Simulation summary

We ran DFT-r2SCAN on hydrogen at a Σ5 (001) twist grain boundary in face-centered cubic copper (1.56 solute atoms per nm²) (remark: this method missed its lab check) and found that its solute segregation energy from its most stable site in bulk Cu to the most favourable segregation site (negative for exothermic segregation) is -0.19 eV.